First-principles data

MACE-MPA-0 (machine-learned potential) predicts that the (100) surface of tetragonal Fe2As (space group P4/nmm) (5.5 Å film) has a γ_surf of 1.37 J m⁻².